Compound  Symmetry  Method  Volume [Å³/atom]
Ir2NiGe2Si  P3m1, No. 156  DFT-PBEsol  14.1